| Crystal | Space group | System | expt. | Functional | Remark | Energy of formation [eV/atom] |
|---|---|---|---|---|---|---|
| orthorhombic O3SnSr | Pnma, no. 62 | - | - | PBEsol+D3(BJ) | - | -2.50 |
| Mg5ZnO6 | Cm | - | - | GGA-PBEsol | - | -2.49 |
| 15R-ZnS | R3m | - | ZnS (phase not stated): formation enthalpy = -205.98 kJ/mol (298.15 K) | GGA-PBEsol | - | -0.81 |
| O10Ta3V | Amm2, no. 38 | - | - | r2SCAN+rVV10 | - | -2.82 |
| Al4N3P | P-43m, no. 215 | - | - | GGA-PBE | - | -0.89 |
| Al2B4N3P3 | P3m1, no. 156 | - | - | r²SCAN | doubtful: it includes the strain energy of another functional's geometry | -0.01 |
| B3Ba3CaF3Mg2O9 | R3, no. 146 | - | - | SevenNet-0 (machine-learned potential) | - | -3.01 |
| BaO6SrZr2 | Amm2, no. 38 | - | - | GGA-PBE | - | -3.28 |
| HgSeTeZn | R3m, no. 160 | - | - | MACE-MPA-0 (machine-learned potential) | - | -0.34 |
| O4RuTi | P2_1/c, no. 14 | - | - | MACE-MPA-0 (machine-learned potential) | - | -1.96 |
| ordered Si0.5Ge0.5 | Pmm2, no. 25 | - | - | rSCAN | doubtful: it includes the strain energy of another functional's geometry | 0.01 |
| IrNi2Cu2 | I4/mmm | - | - | vdW-DF-C09 | doubtful: it includes the strain energy of another functional's geometry | 0.15 |
| ordered Ge0.75Si0.25 | C2/m, no. 12 | - | - | PET-OMat-S (machine-learned potential) | - | 0.01 |
| C54 NbSi2 | Fddd | - | NbSi2 (P6222): formation enthalpy = -32.1 kcal/mol (298 K) | MACE-MPA-0 (machine-learned potential) | - | -0.55 |
| N4Sn3 | P31c, no. 159 | - | - | GGA-PBE | doubtful: it includes the strain energy of another functional's geometry | 0.34 |
| ordered In0.5Ga0.5Sb | Cm, no. 8 | - | - | GGA-PBE | doubtful: it includes the strain energy of another functional's geometry | -0.12 |
| Ga4InP2Sb3 | R3m, no. 160 | - | - | r²SCAN | doubtful: it includes the strain energy of another functional's geometry | -0.27 |
| ordered Sn0.5Si0.5O2 | Cc, no. 9 | - | - | GGA-PBE | - | -2.04 |
| P2Re3S3 | P-62m, no. 189 | - | - | r²SCAN | doubtful: it includes the strain energy of another functional's geometry | 0.09 |
| GeMgSe2 | P3m1, no. 156 | - | - | GGA-PBE | - | -0.66 |
| rock-salt HfC | Fm-3m | - | formation enthalpy = -208 kJ/mol (fcc metal sublattice, 298 K) | PET-OMat-S (machine-learned potential) | - | -1.01 |
| ordered InP0.5Sb0.5 | P-4m2, no. 115 | P-4m2 ordered phase, 33% dissimilar pairs | - | LDA | doubtful: it includes the strain energy of another functional's geometry | -0.08 |
| S2SeSn2Te | P3m1, no. 156 | - | - | optB88-vdW | - | -0.29 |
| CHfN2Nb2 | I4/mmm, no. 139 | - | - | PET-OMat-S (machine-learned potential) | - | -1.02 |